Ti4MoSn3 [P-31m] was studied in r²SCAN, where its net moment equals 0.00 μB/atom.